Simulation summary

TiSe2 in P-3m1, lattice fixed to that of HfSe2 by LDA (VWN) (remark: doubtful) => DOS within ~0.2 eV of E_F 0.299 states/eV per atom
SnGeS2 in P4/mmm by DFT-PBEsol (remark: without LO-TO splitting) => highest-frequency Γ mode without LO–TO splitting 170 1/cm
InAlP2 in P3m1, lattice fixed to that of GaAlP2 by DFT-PBEsol => stiffness matrix element C33 201.2 GPa, stiffness matrix element C44 24.02 GPa
Mn2FePtNi4 in Pmm2, (010)-plane biaxial strain: +3%, cell clamped out of plane by DFT-PBEsol => magnetic moment 1.39 μB per atom
FeCo6 in R-3m, (0001)-plane biaxial strain: +0.75% by DFT-PBEsol => DOS within ~0.2 eV of E_F 1.110 states/eV per atom, spin polarization around the Fermi energy -63.31 %, largest local spin magnetic moment μ_spin 2.354 Bohr magnetons, energy relative to the unstrained structure 1.639 meV atom⁻¹, mean in-plane stress (negative in compression) 3.313 GPa
Ni2Cu5 in R-3m by DFT (LDA) => E_f -0.01 eV/atom
La2PbSnO6 in P4/mmm by MACE-MPA-0 (machine-learned potential) => frequency of the lowest Γ-point optical mode (negative values denote imaginary frequencies) -243.4 1/cm
Sr2TiSnO6 in Fm-3m by DFT-PBEsol => static dielectric constant ε_0 49.2
YSc2In2N5 in R3m, (0001)-plane biaxial strain: +1% by DFT-PBEsol => unit-cell edge length a 3.327 angstrom, unit-cell parameter c 39.19 angstrom, ρ_calc 6.343 g/cc, mean NN distance 2.300 angstrom, shortest Sc–neighbor distance in the first coordination shell 2.259 angstrom, maximum distance from Sc to its first-shell neighbors 2.314 angstrom
Pt2Ni6GeSi7 in Pm, at 10 gigapascals by RPBE => DOS within ~0.4 eV of E_F 0.281 states/eV per atom
Al7GaP4As4 in Pmm2 by GFN1-xTB (tight binding) (remark: without LO-TO splitting) => highest-frequency Γ mode without LO–TO splitting 396 1/cm
ZrTiSe4 in P2/m, (100)-plane biaxial strain: +1.2% by r2SCAN+D3(BJ) => maximum distance from Zr to its first-shell neighbors 2.680 angstrom, out-of-plane strain ε_⊥ for the (100) orientation -0.645 %
MnSe2O6 in P21/c, +3% [001] uniaxial strain by DFT-r2SCAN (remark: doubtful) => average electron effective mass 1.16 m₀
MgCdTe2 in P4/mmm by DFT-PBEsol => frequency of the lowest Γ-point optical mode (negative values denote imaginary frequencies) 27.89 1/cm
SrMn2ZrO6 in P4/mmm, at 12 gigapascals by PW91+U => DOS within ~0.2 eV of E_F 0.151 states/eV per atom, spin polarization around the Fermi energy 38.61 %, largest local spin magnetic moment μ_spin 3.750 Bohr magnetons
Cs2Sr2BrCl5 in I4/mmm by SevenNet-0 (machine-learned potential) (remark: without LO-TO splitting) => highest-frequency Γ mode without LO–TO splitting 242 1/cm